Computed values

Q: What does DD-r²SCANH with spin-orbit coupling give for clinopyroxene ZnSiO$_3$?
A: The calculated band-gap energy is 7.4 eV.

Task: estimate the DFT-r2SCAN result for Ba$_2$Si$_5$N$_8$ (Pmn2$_1$, orthorhombic).
Answer: shear modulus 109 GPa and modulus of elasticity 270 GPa

Task: estimate the DFT-r2SCAN result for Ti$_2$TcRh (Fm$\bar{3}$m, cubic).
Answer: cell volume per atom 15 A^3/atom

Q: What does DFT-r2SCAN give for fcc Ir (Fm-3m)?
A: The E$_f$ is 0.0 eV per atom.

Q: What does DFT-HSE06 give for MgCl$_6$ (C2/m, monoclinic)?
A: The calculated minimum vertical gap between the valence and conduction bands is 3.41 eV.

Q: What does DFT-r2SCAN give for CsSCN (Pnma, orthorhombic)?
A: The ρ$_{calc}$ is 2.97 g/cm3, the formation energy ΔE$_{cp}$ relative to the most competing phases is 7 meV per atom and the cohesive energy (E$_{coh}$) is 4.57 eV per atom.
Measurements on it find a density of 2.98 g/cm³ (orthorhombic).

Q: What does DFT-r2SCAN give for NaGeSb (P6$_3$mc, hexagonal)?
A: The shear modulus is 20 GPa and the modulus of elasticity is 48 GPa.

Task: estimate the DFT-r2SCAN result for Tl$_2$Nb$_3$Se$_6$ (R32, rhombohedral).
Answer: E$_f$ -0.9 eV per atom